Calculated properties

Task: estimate the r2SCAN+rVV10 result for butanethiol adsorbed on bare Ru(10-10) (0.92 nm² cell) (remark: r2SCAN+rVV10's magnetism here may be an artefact).
Answer: nearest-neighbour distance from the molecule's S to surface Ru 2.30 angstrom and Bader charge of the adsorbate -0.03 e